Crystal	Space group	Method	Result
Rb4BiPa3O12 (rubidium bismuth protactinium oxide)	Im-3m	DFT (r2SCAN)	atomic volume 16 Å^3/atom
Cs3SiTe3	C2/m	r2SCAN+rVV10	mean Cs Bader volume 41.5 Å³; mean Si Bader volume 17.1 Å³; mean Te Bader volume 54.8 Å³